Computed values

The reaction Ga(CH3)3(g) → Ga(CH3)2* + CH3* (dissociative adsorption; Ga(CH3)2 goes to the P atom and CH3 to the In atom) at two bonded surface atoms (bare In and bare P) on InP(110) (clean surface) (simulation box cross-sectional area: 1.47 nm2) was studied in r2SCAN+rVV10 (remark: charges from the smooth valence density), where its effective Bader charge at the TS geometry of the P atom taking part in the reaction equals -1.00 e, its effective Bader charge at the TS geometry of the In atom taking part in the reaction equals 0.97 e, its effective Bader charge at the TS geometry of the Ga atom taking part in the reaction equals 1.20 e and its effective Bader charge at the TS geometry of the C atom taking part in the reaction equals -0.51 e.